crystal; space group; functional; remark; result
Hf4TiS5Se5; P3m1; SevenNet-0+D3(BJ) (machine-learned potential); -; "Voigt–Reuss–Hill shear modulus 23.99 GPa; Hill-averaged Young's modulus 60.55 GPa; single-crystal elastic constant C11 113.9 GPa; single-crystal elastic constant C12 33.56 GPa; single-crystal elastic constant C13 16.85 GPa; single-crystal elastic constant C33 52.20 GPa"
Ba2CoPtN; P4/mmm; PET-OMat-S (machine-learned potential); not the ground state; "Voigt–Reuss–Hill shear modulus 29.35 GPa; Hill-averaged Young's modulus 76.72 GPa; single-crystal elastic constant C11 110.2 GPa; single-crystal elastic constant C12 35.22 GPa; single-crystal elastic constant C13 24.07 GPa; single-crystal elastic constant C33 233.8 GPa"
Rh3Zn2Bi; P-3m1; PET-OMAD-S (machine-learned potential); -; "Voigt–Reuss–Hill shear modulus 32.03 GPa; Hill-averaged Young's modulus 90.16 GPa; single-crystal elastic constant C11 238.2 GPa; single-crystal elastic constant C12 139.3 GPa; single-crystal elastic constant C13 122.5 GPa; single-crystal elastic constant C33 223.2 GPa"
Y4HfPt5; P4/mmm; MACE-MPA-0 (machine-learned potential); -; "Voigt–Reuss–Hill shear modulus 34.42 GPa; Hill-averaged Young's modulus 93.94 GPa; single-crystal elastic constant C11 159.6 GPa; single-crystal elastic constant C12 98.88 GPa; single-crystal elastic constant C13 90.59 GPa; single-crystal elastic constant C33 163.0 GPa"
LaMnTiSn2; I-4m2; MACE-MPA-0 (machine-learned potential); -; "Voigt–Reuss–Hill shear modulus 29.24 GPa; Hill-averaged Young's modulus 76.33 GPa; single-crystal elastic constant C11 87.44 GPa; single-crystal elastic constant C12 54.91 GPa; single-crystal elastic constant C13 47.28 GPa; single-crystal elastic constant C33 116.9 GPa"
Fe2Pd8Pt; C2/m; EAM (force field); -; "Voigt–Reuss–Hill shear modulus 57.79 GPa; Hill-averaged Young's modulus 157.7 GPa; Poisson's ratio (Voigt–Reuss–Hill average) 0.364; isotropic aggregate V_P 4.682 km/s; polycrystalline transverse sound velocity 2.164 km/s; elastic Debye temperature θ_D 299.9 K"
Hf2SiNi4Ge4; Immm; MACE-MPA-0 (machine-learned potential); -; "Voigt–Reuss–Hill shear modulus 54.85 GPa; Hill-averaged Young's modulus 145.1 GPa; Poisson's ratio (Voigt–Reuss–Hill average) 0.322; isotropic aggregate V_P 4.776 km/s; polycrystalline transverse sound velocity 2.445 km/s; elastic Debye temperature θ_D 330.8 K"
Sc5Co4In; P4/mmm; GGA-PBEsol; -; "Voigt–Reuss–Hill shear modulus 46.82 GPa; Hill-averaged Young's modulus 122.8 GPa; single-crystal elastic constant C11 182.8 GPa; single-crystal elastic constant C12 50.76 GPa; single-crystal elastic constant C13 93.69 GPa; single-crystal elastic constant C33 135.4 GPa"
CIN; R3m; SevenNet-0+D3(BJ) (machine-learned potential); -; "Voigt–Reuss–Hill shear modulus 6.12 GPa; Hill-averaged Young's modulus 16.00 GPa; single-crystal elastic constant C11 8.35 GPa; single-crystal elastic constant C12 5.43 GPa; single-crystal elastic constant C13 5.52 GPa; single-crystal elastic constant C33 137.4 GPa"
MgP2; Cmce; SevenNet-l3i5 (machine-learned potential); -; "Voigt–Reuss–Hill shear modulus 25.68 GPa; Hill-averaged Young's modulus 67.47 GPa; Poisson's ratio (Voigt–Reuss–Hill average) 0.314; isotropic aggregate V_P 6.139 km/s; polycrystalline transverse sound velocity 3.200 km/s; elastic Debye temperature θ_D 399.2 K"
SrAg6F8; R-3; PET-MAD-S 1.6 (machine-learned potential); -; "Voigt–Reuss–Hill shear modulus 11.24 GPa; Hill-averaged Young's modulus 31.81 GPa; single-crystal elastic constant C11 72.56 GPa; single-crystal elastic constant C12 54.37 GPa; single-crystal elastic constant C13 58.34 GPa; single-crystal elastic constant C33 76.63 GPa"
TaIrCo2; Amm2; MACE-MPA-0 (machine-learned potential); -; "Voigt–Reuss–Hill shear modulus 113.6 GPa; Hill-averaged Young's modulus 299.1 GPa; Poisson's ratio (Voigt–Reuss–Hill average) 0.317; isotropic aggregate V_P 5.251 km/s; polycrystalline transverse sound velocity 2.720 km/s; elastic Debye temperature θ_D 382.8 K"
NaRhBr6; R-3; SevenNet-l3i5 (machine-learned potential); -; "Voigt–Reuss–Hill shear modulus 3.23 GPa; Hill-averaged Young's modulus 8.89 GPa; single-crystal elastic constant C11 18.25 GPa; single-crystal elastic constant C12 9.23 GPa; single-crystal elastic constant C13 10.50 GPa; single-crystal elastic constant C33 13.45 GPa"
Hf5C4S; R-3m; SevenNet-0 (machine-learned potential); -; "Voigt–Reuss–Hill shear modulus 110.7 GPa; Hill-averaged Young's modulus 282.9 GPa; single-crystal elastic constant C11 363.8 GPa; single-crystal elastic constant C12 123.9 GPa; single-crystal elastic constant C13 142.9 GPa; single-crystal elastic constant C33 358.2 GPa"
Co2AuSn; P4/mmm; MACE-MPA-0 (machine-learned potential); -; "Voigt–Reuss–Hill shear modulus 45.17 GPa; Hill-averaged Young's modulus 121.6 GPa; single-crystal elastic constant C11 209.9 GPa; single-crystal elastic constant C12 85.95 GPa; single-crystal elastic constant C13 120.8 GPa; single-crystal elastic constant C33 132.1 GPa"
C5H2BrI2N; P2_1/c; rVV10; -; "Voigt–Reuss–Hill shear modulus 6.65 GPa; Hill-averaged Young's modulus 17.45 GPa; Poisson's ratio (Voigt–Reuss–Hill average) 0.312"
MnFe2In3; P4/mmm; PET-OMat-S (machine-learned potential); not the ground state; "Voigt–Reuss–Hill shear modulus 27.31 GPa; Hill-averaged Young's modulus 72.91 GPa; single-crystal elastic constant C11 127.7 GPa; single-crystal elastic constant C12 44.25 GPa; single-crystal elastic constant C13 66.95 GPa; single-crystal elastic constant C33 72.28 GPa"
Sr2PtI; P2_1/m; PET-OMat-S (machine-learned potential); -; "Voigt–Reuss–Hill shear modulus 13.91 GPa; Hill-averaged Young's modulus 35.77 GPa; Poisson's ratio (Voigt–Reuss–Hill average) 0.286; isotropic aggregate V_P 2.744 km/s; polycrystalline transverse sound velocity 1.502 km/s; elastic Debye temperature θ_D 154.7 K"
LiMnPO; Pmma; MACE-MPA-0 (machine-learned potential); -; "Voigt–Reuss–Hill shear modulus 15.55 GPa; Hill-averaged Young's modulus 42.46 GPa; maximum zone-centre vibrational frequency of the computational cell 606.5 cm⁻¹; Poisson's ratio (Voigt–Reuss–Hill average) 0.365; isotropic aggregate V_P 4.891 km/s; polycrystalline transverse sound velocity 2.255 km/s"
Ba2UAg2S5; C2/m; GGA-PBEsol; -; "Voigt–Reuss–Hill shear modulus 25.05 GPa; Hill-averaged Young's modulus 64.73 GPa; maximum atom-resolved spin moment 1.800 μ_B; Poisson's ratio (Voigt–Reuss–Hill average) 0.292; isotropic aggregate V_P 3.743 km/s; polycrystalline transverse sound velocity 2.029 km/s"
Cu3BrI2; Imm2; PET-OMAD-S (machine-learned potential); -; "Voigt–Reuss–Hill shear modulus 14.70 GPa; Hill-averaged Young's modulus 40.18 GPa; Poisson's ratio (Voigt–Reuss–Hill average) 0.367; isotropic aggregate V_P 3.457 km/s; polycrystalline transverse sound velocity 1.585 km/s; elastic Debye temperature θ_D 182.3 K"
Pt2Ag3; R-3m; SevenNet-l3i5 (machine-learned potential); -; "Voigt–Reuss–Hill shear modulus 38.88 GPa; Hill-averaged Young's modulus 107.0 GPa; single-crystal elastic constant C11 244.5 GPa; single-crystal elastic constant C12 125.8 GPa; single-crystal elastic constant C13 90.56 GPa; single-crystal elastic constant C33 199.6 GPa"
Rb2NaMnH6; P-3m1; BEEF-vdW; -; "Voigt–Reuss–Hill shear modulus 7.20 GPa; Hill-averaged Young's modulus 18.16 GPa; single-crystal elastic constant C11 26.31 GPa; single-crystal elastic constant C12 9.42 GPa; single-crystal elastic constant C13 -0.60 GPa; single-crystal elastic constant C33 46.27 GPa"
Pt2CuAl4; R-3m; SevenNet-0 (machine-learned potential); -; "Voigt–Reuss–Hill shear modulus 19.36 GPa; Hill-averaged Young's modulus 55.47 GPa; single-crystal elastic constant C11 182.9 GPa; single-crystal elastic constant C12 125.2 GPa; single-crystal elastic constant C13 109.0 GPa; single-crystal elastic constant C33 187.3 GPa"